Calculated properties

| compound | system | functional | remark | tungsten–oxygen bond length [Å] | min. W-W bond distance [Å] | maximum W–W bond length [Å] | d(W–C_ads) [Å] |
|---|---|---|---|---|---|---|---|
| W(110)-(2×1) with 0.5 ML of O in threefold hollow sites | surface W atom (bonded to O and 10 W, and to C of the adsorbate; 1.1 Å below the adsorbate-free surface's top heavy atom; one of 2 alike) beside the adsorbed product of the step AlMe3 → AlMe2* + Me*, at a coverage of 0.88/nm² | r²SCAN+rVV10 | the product may have lower forms | 2.10 | 2.64 | 3.21 | 2.26 |